- SiCl4 on hydroxylated monoclinic ZrO2(-111) with 4.5 bridging OH per nm², coverage 0.75 per nm², intact: r²SCAN+rVV10 (remark: partly dissociated, with a bond stretched by over 18%; a bond of the surface opens) length of the shortest adsorbate-to-surface Cl-Zr bond 2.67 angstrom, length of the shortest adsorbate-to-surface Si-O bond 1.75 angstrom, closest H···Cl hydrogen-bonding contact, surface O-H as donor 2.05 angstrom, maximum change in Si–Cl bond length upon adsorption 0.449 angstrom